r2SCAN predicts that the (110) surface of ScCo2Sb (Fm-3m) has a work function of 3.91 eV.
r2SCAN predicts that the (0001) facet of Cu8Ti6O3 (No. 147) has a work function of 4.20 eV.
r2SCAN gives the (011) facet of Al2CuCo (No. 67) (no spin) a work function of 4.65 eV.
r2SCAN gives the (01-12) facet of Gd2KH2S2 (No. 166) a work function of 2.37 eV.
r2SCAN predicts that the (121) surface of ZrMnFe (Imma) has a work function of 3.82 eV.
r2SCAN predicts that the (221) facet of AlPt2Mg (No. 225) has a work function of 4.24 eV.
r2SCAN predicts that the (110) facet of dinickel boride (No. 64) (no spin) has a work function of 4.71 eV.
vdW-DF-cx predicts that the (001) surface of PaTe3 (P21/m) has a work function of 4.84 eV.
r2SCAN+rVV10 gives the (100) facet of WPd2CuTe4 (No. 111) a work function of 4.57 eV.
r2SCAN predicts that the (112) facet of GaFe7 (No. 139) has a work function of 4.14 eV.
r2SCAN predicts that the (111) surface of LaSnGe (Cmcm) has a work function of 3.53 eV.
r2SCAN predicts that the (001) facet of GaSc2Te (No. 11) has a work function of 4.20 eV.
r2SCAN+rVV10 gives the (0001) surface of Ti15S28 (P-3) a work function of 5.69 eV.
r2SCAN predicts that the (01-12) facet of Al2YGe2 (No. 164) has a work function of 4.16 eV.
r2SCAN predicts that the (110) surface of PtIn (C2/m) has a work function of 4.35 eV.
r2SCAN predicts that the (001) facet of Rh2TlO4 (No. 62) has a work function of 4.93 eV.
r2SCAN predicts that the (110) facet of AlRuFe2Sc2 (No. 63) has a work function of 3.41 eV.
r2SCAN predicts that the (110) facet of AlAc3N (No. 221) has a work function of 2.37 eV.
r2SCAN gives the (312) facet of Os4TaZrSc2 (No. 123) a work function of 3.69 eV.
r2SCAN gives the (111) facet of NiCo3Mn2 (No. 65) a work function of 4.28 eV.
r2SCAN predicts that the (331) facet of Heusler MnCo2Sb has a work function of 4.23 eV.
r2SCAN gives the (100) facet of PdRhP (No. 62) a work function of 4.82 eV.
vdW-DF3-opt2 predicts that the (0001) facet of Ta2In3S4 (No. 166) has a work function of 3.79 eV.
r2SCAN+rVV10 predicts that the (20-1) facet of osmium digermanide (No. 12) has a work function of 4.96 eV.
r2SCAN predicts that the (110) facet of Zr2HfGe (No. 86) has a work function of 3.46 eV.
r2SCAN+rVV10 predicts that the (10-12) facet of ZrSc2N2 (No. 164) has a work function of 2.70 eV.
PBEsol predicts that the (001) facet of Cr2Th2C3 (No. 12) (no spin) has a work function of 2.44 eV.
r2SCAN gives the (113) surface of Zr3As (Cmcm) a work function of 3.50 eV.
r2SCAN+rVV10 gives the (10-11) facet of RhEr2Si3 (No. 194) a work function of 3.94 eV.
r2SCAN+rVV10 gives the (100) facet of LaCaN (No. 216) a work function of 2.60 eV.
r2SCAN predicts that the (1-21) facet of Pd13Si2 (No. 2) has a work function of 5.00 eV.
r2SCAN predicts that the (10-12) surface of dhcp La (P63/mmc) has a work function of 2.89 eV. In experiments on La (P63/mmc), the work function is 3.3 eV (value at 0 K).